Computed values

Formula, Space group, Method, Remark, Energy of mixing from TaW2ZrS8 and TaW2ZrSe8 in the Pmm2 structure [meV/atom]
TaW2ZrSe6S2, Pm, MACE-MPA-0 (machine-learned potential), doubtful: it includes the strain energy of another functional's geometry, 8.016